DFT results

monoclinic Bi2Sb6Te9S3 (Pm, monoclinic)
functional: DFT-r2SCAN
remark: doubtful: it includes the strain energy of another functional's geometry
energy of mixing from BiSb3S6 and BiSb3Te6 in the P21/m structure: 11.34 meV/atom

Nb2AlC MAX phase (P63/mmc), Re substituting for Al, 1 in 8
functional: TASK
density of states within about 0.4 eV of the Fermi level: 0.387 states/eV per atom